Within r2SCAN+U, CuCoCrO₄ (space group P4₁22, tetragonal) is found to have a volumetric mass density of 5.52 g/cm3.
Ti₂Mn₃Si₄ (space group Cmce, orthorhombic) was studied in r2SCAN (remark: elastically unstable), where its volumetric mass density equals 5.19 g/cm3.
Ba₆Sr₂Ir (space group Immm, orthorhombic) was studied in r2SCAN, where its volumetric mass density equals 3.80 g/cm3.
Pt3AuSi6 (space group R-3m) was studied in r2SCAN (remark: elastically unstable), where its volumetric mass density equals 9.61 g/cm3.
CuInO₃ (space group R3m, rhombohedral) was studied in r2SCAN, where its volumetric mass density equals 6.67 g/cm3.
Within r2SCAN+rVV10, LaAsOSe₂ (space group P4/nmm, tetragonal) is found to have a volumetric mass density of 5.83 g/cm3.
BaEu6H2Si3B6O26 (space group P6mm) was studied in r2SCAN, where its volumetric mass density equals 5.61 g/cm3.
Within r2SCAN+rVV10, empressite (AgTe) is found to have a volumetric mass density of 7.56 g/cm3. Measurements on it find a density of 7.51 g/cm³ (empressite, 298 K, specific gravity).
Within r2SCAN, PtInTeO₆ (space group P4₂nm, tetragonal) is found to have a volumetric mass density of 8.05 g/cm3.
Within r2SCAN, Mg₅InSn₄ (space group P4/mmm, tetragonal) (remark: elastically unstable) is found to have a volumetric mass density of 5.01 g/cm3.
Within r2SCAN, PdAuF₅ (space group C2/c, monoclinic) is found to have a volumetric mass density of 6.02 g/cm3.
WCo₃ (space group P-6m2, hexagonal) was studied in r2SCAN (remark: elastically unstable), where its volumetric mass density equals 12.2 g/cm3.